Simulation summary

tungsten carbide (P-6m2, #187), Co substitutional on C (Co_C) / optB86b-vdW on r2SCAN geometries (remark: not checked against measurements) / solution energy (against bulk Co and diamond): 5.62 eV